DFT results

Task: estimate the LAK result for CrMoNi8 (P4/m) (remark: doubtful: it includes the strain energy of another functional's geometry).
Answer: mixing energy relative to MoNi4 and CrNi4 in the I4/m structure 4.573 meV per atom